* Al₅Ti₂Zr (space group #139), Si_Al center (next to 8 Al and 4 Zr), 1 out of 25: hybrid DFT (HSE06) (remark: doubtful: it includes the strain energy of another functional's geometry) substitution energy 0.13 eV